Formula & Symmetry & System & Theory & Remark & Result \\
\hline
Be4ZnS5 & R3m & - & DFT-PBEsol & - & hole effective mass (harmonic mean over directions) 0.593 m₀ \\
Hf2Ti2O & P4/mmm & in the unit cell of Hf2Zr2O & MACE-MPA-0 (machine-learned potential) & without LO-TO splitting & highest Γ-point phonon frequency 355 cm⁻¹ \\